{"compound": "gaseous ZrCl4(NCMe)⁻", "system": "doublet, rearranged, anion of: (acetonitrile)tetrachlorozirconium", "method": "ωB97X-D3(BJ)", "stockholder (Hirshfeld) charge on Zr [e]": 0.47, "lowest Hirshfeld (stockholder) charge at any one chlorine centre [e]": -0.34, "most positive Cl net atomic charge by Hirshfeld partitioning [e]": -0.29, "Hirshfeld spin population on the Zr atom": 0.33, "lowest Hirshfeld spin population (Nα − Nβ) on one Cl atom": 0.01, "maximum Hirshfeld spin population on a single Cl atom": 0.04}